Simulation summary

| Compound | Symmetry | Theory | Volume [Å³ per atom] |
|---|---|---|---|
| Na3Tl2 | R-3m | DFT-r2SCAN | 27 |